Calculated properties

Calculations on ordered In0.5Al0.5P0.5As0.5(11-20) [R3m, #160] (10.1-Å-thick slab) with PBE+rVV10L yield an EA of 4.36 eV.

Calculations on L10 PtFe(110) (9.5-Å-thick slab) with DFT (PBE) (remark: doubtful) yield a spin polarization around the Fermi energy of -48.56 %.

Calculations on Ga2NAs [P3m1, #156] with DFT (PBE) yield a density of states within about 0.4 eV of the Fermi energy of 0.140 states/eV per atom.

With DFT (r2SCAN), we obtain for a neutral missing O atom (VO) (next to 2 Al) in AlScO3 [R32, #155] (40-atom supercell) a maximum atomic displacement in the host lattice of 0.035 Å.

With r²SCAN+SOC, we obtain for a neutral missing Si atom (VSi) (site 6 of 7) in SnGe4Si7 [P1, #1] (24-atom host supercell, chemical potentials taken from the elemental phases) (remark: doubtful: it includes the strain energy of another functional's geometry) an E_f of 1.98 eV.

Calculations on AgMo4(010) [Fmmm, #69] (4.4-Å-thick slab) with DFT (PBE) yield a work function φ of 4.39 eV.

Calculations on cubic ReO3 with DFT (r2SCAN) yield a density of states within about 0.4 eV of the Fermi energy of 0.218 states/eV per atom.

With PET-MAD-S 1.6+D3(BJ) (machine-learned potential), we obtain for Al3Sc2YN6 [P2/m, #10] a ΔEf of -1.61 eV per atom.

Calculations on Si on the Al site (SiAl) in AlB2P3 [Cmc2_1, #36] (1 in every 12 substituted) with DFT (PBE) yield a lattice parameter along the a axis of 10.34 Å, a b lattice parameter of 5.946 Å, a lattice parameter c of 5.591 Å, a mean distance between the dopant and its 4 nearest neighbours of 2.312 Å and a volumetric strain based on volume per atom of -0.399 %.

With PET-OMAD-S (machine-learned potential), we obtain for SnCuAg2 [P2_1/m, #11] (remark: without LO-TO splitting) a top zone-centre optical mode of 182 1/cm.

Calculations on Ni2Pd [C2/c, #15] with DFT (PBEsol) yield a minimum distance between any two atoms of 2.503 Å.

Calculations on LiSi2N3(110) [Cmc2_1, #36] (4.6-Å-thick slab) with revTPSS yield an ionisation energy of 5.18 eV.